Calculated properties

When Mn substituting for Cd (site 5 of 6) in Cd3S2Se [P3m1] (1 in 18) is calculated with GGA-PBE, the substitution energy is 0.40 eV. We ran PBE+D3(BJ) on neutral F in an interstitial position (Fᵢ) in SmSI-type hafnium nitride chloride (24-site supercell, all Δμ = 0 relative to the elemental phases) and found that its defect formation energy is 0.10 eV. We ran TPSS on the (100) surface of HfTiO4 [Pmn21] (7.8 Å film) and found that its ionization potential is 7.39 eV. We ran revPBE on Zn at the Al position (Zn_Al) (next to 8 Al, 1 Nb and 3 Ta) in TaNbAl₆ intermetallic [No. 12] (on 1 of 18 sublattice sites) (remark: doubtful: it includes the strain energy of another functional's geometry) and found that its substitution energy is 0.34 eV.